DFT-r2SCAN predicts that N trapped at a vacancy of C in NbC in Fm-3m (N next to 6 Nb) (remark: not checked against measurements) has an interstitial N–vacancy binding energy without zero-point correction (positive = attractive) of 4.83 eV and an Eb of interstitial N to the vacancy (with ZPE, Eb > 0 for attraction) of 4.89 eV.